First-principles data

[DFT (r2SCAN)] Rh4AuSn3 (space group P4/mmm): crystal density = 12.12 g/cm^3, mean nearest-neighbor separation = 2.763 Å, a = 4.338 Å, c-axis length = 7.020 Å, average of the 8 shortest interatomic distances from the Sn site = 2.772 Å
[MACE-MPA-0 (machine-learned potential)] Na4SrCSe (space group P-6m2) (remark: doubtful: it relaxed to a cell whose proportions differ from the given one's by over 8%; without LO-TO splitting): maximum zone-center phonon frequency (no LO-TO splitting) = 244 cm^-1
[DFT (PBEsol)] MnRh5Cu2 (space group I4/mmm), +1.6% (100) biaxial strain, out-of-plane dimension fixed: computed band gap E_g = 0.00 eV
[DFT (PBEsol)] Ti5Fe4Ni (space group P4/mmm): incompressibility = 202 GPa
[TASK] Cu4MnSi2S7 (space group C2): highest spin magnetic moment among all atomic sites = 4.481 μB
[hybrid DFT (HSE06)] Ti2CdBr4 (space group C2/m): computed band gap E_g = 0.00 eV
[SCAN+rVV10] Na6CrS4 (space group P63mc), spins ferromagnetic: highest spin magnetic moment among all atomic sites = 3.544 μB
[hybrid DFT (HSE06)] Ti2TaFe (space group P4/mmm): computed band gap E_g = 0.00 eV
[r2SCAN+rVV10] ZrHfSe2Te2 (space group P2/m), -1.5% uniaxial deformation along [100]: maximum distance from Zr to its first-shell neighbors = 2.894 Å, average transverse strain = 0.181 %
[DFT (PBEsol)] RbClF (space group I4/mmm) (remark: doubtful): hole effective mass (harmonic mean over directions) = 3.540 m0
[DFT (LDA)] O (space group I4/mmm), at 4 GPa, started as Fmmm (remark: doubtful: the cell's symmetry or starting geometry may have kept it from a lower structure): density of states within about 0.2 eV of the Fermi energy = 0.363 states/eV per atom, Fermi-surface average of v_F = 5.890 10⁵ m/s
[hybrid DFT (HSE06)] Ti3Ga2 (space group P4/mbm): formation energy from the elements = -0.42 eV per atom